the 180° domain wall on (110) in polar orthorhombic (Pca21) Hf0.75Zr0.25O2, with the tetragonal pattern reversed and the polar layers in register, cations ordered with one Zr in each 12-atom cell
functional: GGA-PBEsol
remark: not checked against measurements; the path didn't fully converge
barrier for the whole domain wall to move one step, with oxygen crossing the cation plane: 50.7 mJ/m²

OH-terminated α-cristobalite SiO2(101) with 4.9 single Si-OH groups per nm², band of the Si-O stretch of OH bonded to Si (mixed with the bend of OH bonded to Si; motion of the slab's own bonds; the lower in wavenumber of 2 such; one mode per cell) at the reacting site before the step O-HfCl3* + Me2NNH2 → O-HfCl2(NHNMe2)* + HCl (earlier: HfCl4 binds at O-H and loses Cl as HCl), 1.6 nm² cell
functional: GGA-PBEsol
remark: not checked against measurements
surface-normal component of the infrared intensity per cell: 0.0 km/mol